DFT results

r²SCAN predicts that orthorhombic MgFePd6 (Fmm2) has a total magnetic moment per atom of 0.6 μB per atom.

GGA-PBEsol predicts that Ti2IrRh5 (I4/mmm) has an average DOS within approximately ±0.2 eV of the Fermi level of 0.903 states/eV per atom.